Computed values

O(2×2)/Ru(0001) surface with hcp-site O at 1/4 ML coverage, Pt atom (bonded to 4 C, and to 3 Ru of the surface) of intact adsorbed Pt(MeCp)Me3, coverage 0.99 per nm² by RPBE ΔSCF on r2SCAN+rVV10 geometries (remark: not checked against measurements; partly dissociated, with a bond stretched by over 18%; less sure for a transition metal in a compound) => core-level Pt 4f7/2 binding-energy shift (relative to Pt bonded to 8 C in gaseous Pt(MeCp)Me3, after adding the adsorbate-free surface's work function) -1.55 eV